DFT results

We ran harmonic transition-state theory on optB88-vdW//rev-vdW-DF2 on the reaction Ru(PhEt)(chd)* → Ru(cyclo[C(CH2CH2)CHCHCHCHCH])(chd)* + H* on Ru(10-15) (PhEt: ethylbenzene, chd: 1,3-cyclohexadiene) (remark: the same calculation in rev-vdW-DF2 missed its lab check on barriers; a bond is so stretched that an adsorbate may be little more than its pieces) and found that its log10 of the forward rate constant in s⁻¹ at 200 °C is 7.2, its log10 of the forward rate constant in s⁻¹ at 300 °C is 8.1, its log10 of the forward rate constant in s⁻¹ at 400 °C is 8.7 and its log10 k_b (s⁻¹ per site, unit coverages) at 300 °C is 7.7.

We ran harmonic transition-state theory on optB88-vdW//rev-vdW-DF2 on the reaction Al(Cp)* → Al* + (Cp)* on Al/Co-terminated CoAl(110) (remark: the same calculation in rev-vdW-DF2 missed its lab check on barriers) and found that its log10 of the forward rate constant in s⁻¹ at 200 °C is 1.9, its log10 of the forward rate constant in s⁻¹ at 300 °C is 3.7, its log10 of the forward rate constant in s⁻¹ at 400 °C is 4.9, its log10 k_b (s⁻¹ per site, unit coverages) at 300 °C is 9.2 and its log10 γ at 300 °C, γ = reaction probability per gas-surface collision is 0.0.

We ran harmonic transition-state theory on r2SCAN+rVV10//rev-vdW-DF2 on *CH3NH → *CH3N + *H over Mo(110) (remark: the same calculation in rev-vdW-DF2 missed its lab check on barriers) and found that its log10 of the forward rate constant in s⁻¹ at 200 °C is 10.9, its log10 of the forward rate constant in s⁻¹ at 300 °C is 11.3, its log10 of the forward rate constant in s⁻¹ at 400 °C is 11.6 and its log10 k_b (s⁻¹ per site, unit coverages) at 300 °C is 0.0.

We ran harmonic transition-state theory on RPBE//rev-vdW-DF2 on ligand detachment on Al-terminated Al3Ti(110) (Al(CH3CH(CH2)CH3) → Al + CH3CH(CH2)CH3, all species adsorbed) and found that its log10 of the forward rate constant in s⁻¹ at 200 °C is -0.2, its log10 of the forward rate constant in s⁻¹ at 300 °C is 2.1, its log10 of the forward rate constant in s⁻¹ at 400 °C is 3.7 and its log10 k_b (s⁻¹ per site, unit coverages) at 300 °C is 6.4.